First-principles data

r2SCAN meta-GGA gives a pair made of Fe on the Ga site and a vacant Ga site in gallium nitride (net spin 3 μB at charge +1 and 2 μB at charge 0) (remark: the spin is unsure; may be a broken-symmetry spin state) a total mass-weighted distortion ΔQ (+1/0) of 1.22 amu^½ Å and a maximum ionic displacement between the +1 and 0 charge states of 0.09 Å.
ωB97M-V/C-PCM//B3LYP-D4 predicts that the aqueous cleavage of the Si-H bond of SiH-H on an edge of a ten-atom cage cut from silicon and capped with H, as on a (100) face (a cluster model of silicon) by water (helped by NH3) (3 further explicit waters, etchant at 1 mol/L, associative path) (remark: this method missed its lab check) has a complexation free energy at 25 °C (reactant complex minus separated reactants) of 36.6 kJ mol⁻¹, a ΔG_TS1 referenced to the separate reactants (Si–O bond making and H transfer, T = 25 °C) of 83.1 kJ mol⁻¹, a ΔG(INT) vs. separated reactants (adduct, 25 °C) of 60.0 kJ mol⁻¹, a free energy of the Si–H cleavage/H-transfer transition state TS2 at 25 °C relative to the reactants at infinite separation of 100.9 kJ mol⁻¹ and a relative free energy of the product complex (PC) at 25 °C, with the sum of the isolated reactants set to zero of -19.0 kJ mol⁻¹.
r2SCAN+rVV10 gives a surface Rh atom (bonded to H and 9 Rh, and to C of the adsorbate; 0.1 Å above the adsorbate-free surface's top heavy atom) beside the adsorbed product of the step AlMe3 → AlMe2* + Me* on Rh(111) (clean surface) (coverage 1.01 per nm²) (remark: the product may have lower forms) a d(Rh–H) of 1.85 Å, a min. Rh-Rh bond distance of 2.63 Å, a maximum Rh–Rh bond length of 2.74 Å and a Rh–C bond length to the adsorbate of 2.35 Å.
HISS predicts that an O vacancy with 2 H atoms added near the interface between HfO2 and GaN(0001) (0.8 Å into the amorphous HfO2 from interface 1, the Ga face, (0001), of GaN against HfO2) (remark: one site in one model; a metastable level in HSE06; the passivant doesn't stay bonded at the defect; includes a wider rearrangement of the stack; the same calculation in HSE06 missed its lab check) has a defect transition level (+4/+3) above E_V of GaN of 1.84 eV, a defect transition level (+3/+2) above E_V of GaN of 1.15 eV and a defect transition level (+1/0) above E_V of GaN of 0.68 eV.
PBE0-D3(BJ) on r2SCAN+rVV10 geometries gives the reaction Nb-O + NH3 → Nb-NH2 + H-O of one molecule with one Nb-O bond in amorphous Nb2O5 network (at one 3.39 Å bond picked for a low transition state, with the attacked Nb bonded to 5 O, and the leaving O to 2 Nb at angles of 113° and 134° to the bond) (remark: barely checked against measurements; a learned potential made the glass; other bonds change too; probably about 0.2 eV too low, to judge by coupled cluster on molecules; the search is unsure in glasses with a metal; the attacked bond doesn't fully break; counted from a lower form of the glass) an energy of the transition state with respect to the separated reactants (free molecule and glass) of -0.02 eV.
r2SCAN+rVV10 gives the band of the O-H stretch of hydrogen-bonded OH bonded to three Al (3 modes per cell) at the reacting site before the step O-H* + SiMe3(NMe2) → O-SiMe3* + HNMe2 on (1-102)-oriented α-Al2O3 with a hydroxylated surface (4.1 terminal and 4.1 bridging OH sites/nm²) (1.2 nm² cell) (remark: such values missed their lab check in r2SCAN+rVV10) a minimum harmonic wavenumber among the band's modes of 2857 cm⁻¹ and a harmonic frequency ω of the band's highest-frequency mode of 2866 cm⁻¹.
r2SCAN molecular dynamics predicts that the recoil ejection of Mo from the surface of initially clean Mo(100) with 7.6 N atoms added per nm² (kick along the outward normal to the Mo atom, which has 9 Mo-Mo and 4 Mo-N bonds to the surface and lies 0.35 Å below the highest atom, 0.79 nm² cell at 0 K, one trajectory after a recoil of 7.991 eV) has a potential energy gain after 155.66 fs of 6.28 eV and a potential energy gain after 197.76 fs of 6.50 eV.
B3LYP-D4/C-PCM gives the third transition state of the Si-O cleavage reaction in the aqueous etching of SiO2 by NH3 (modeled with the Si(OSiH3)3-OH cluster) (3 further explicit waters, etchant at 1 mol/L, associative path; at this point: H transfer) a Si–O distance to the leaving group of 1.747 Å and an imaginary frequency (absolute value) of 417 cm⁻¹.
r2SCAN molecular dynamics gives the recoil ejection of CuCl from the surface of initially clean Cu(111) with 9.1 Cl atoms added per nm² (kick along the outward normal to the group CuCl as a whole with ligands that it shared with its neighbours, which has 9 Cu-Cu, 2 Cu-Cl and 2 Cl-Cu bonds to the surface and whose Cu lies 1.60 Å below the highest atom, 0.66 nm² cell at 0 K, one trajectory after a recoil of 5.297 eV) a normal component of the CuCl kinetic energy after 150.13 fs of 1.40 eV, a normal component of the CuCl kinetic energy after 181.39 fs of 0.99 eV, a normal component of the CuCl kinetic energy after 221.58 fs of 0.59 eV and a normal component of the CuCl kinetic energy after 270.7 fs of 0.40 eV.
ωB97X-D3(BJ) predicts that the transition state of the gas-phase abstraction Ru(C6H6)(chd) + Br → Ru(cyclo[CH2CHCHCHCHCH])(C6H6) + HBr (doublet path; chd: 1,3-cyclohexadiene) has a breaking C–H bond length of 1.52 Å, a Mayer bond order of the scissile carbon–hydrogen bond of 0.34, an incipient Br–H bond distance of 1.59 Å and a Mayer bond order of the forming Br-H bond of 0.65.
r2SCAN meta-GGA gives a pair made of C on the B site and H at an interstitial site in hexagonal boron nitride (at the measured lattice, charge 0, atom: N with 2 B at 1.44 Å and 1 C at 1.48 Å, 1.5 Å from the defect) a ground-state Bader charge of N of -1.84 e and a change in N Bader charge relative to the perfect crystal of 0.38 e.
HSE06 ΔSCF on r2SCAN geometries predicts that an In atom (with a share of the trapped electrons; neighbours O at 2.12, 2.15, 2.21 and 2.23 Å; nearest metal In at 2.74 Å; 3.24 Å from the defect) at interstitial H (charge -1; as a hydroxyl; nearest metals Ga at 2.3 Å, Zn at 2.5 Å, Zn at 3.0 Å, In at 3.2 Å and Zn at 3.4 Å) in amorphous multicomponent oxide with In, Ga and Zn cations in a mole ratio of 1:3:2 (remark: not checked against measurements; a learned potential made the glass; metals trap two of the electrons, and in HSE06 such forms are almost never as stable as charge +1; without the cell's charged background, about 0.2 eV higher per unit of positive charge) has an indium 3d core-level binding energy minus its mean value in the film without defects of -0.67 eV.